unsupported (001) nanosheet comprising 6 cationic layers of orthorhombic Pca21-ZrO2, polar axis c, 1×2 cell, with 2 × (OH⁻ added on the positive face and H⁺ added on the negative face), doped with 1 Ce for Zr per 53 Å² cell, dopants in the outermost cation layer at the polarization's positive face by PBEsol on r2SCAN+rVV10 geometries (remark: the same calculation in r2SCAN+rVV10 missed its lab check) => segregation energy from the film's middle (negative if favorable) -0.454 eV per Ce